Task: estimate the r²SCAN result for a free-standing 1.18 nm thick (111) film of Mo [Im-3m] (13 atomic layers, with 5.8 N atoms/nm² adsorbed in an ordered layer on the top face).
Answer: relaxed interlayer spacing (layers 1 and 2 from the top) 0.893 Å, relaxed interlayer spacing (layers 2 and 3 from the top) 0.733 Å and relaxed interlayer spacing (layers 3 and 4 from the top) 0.952 Å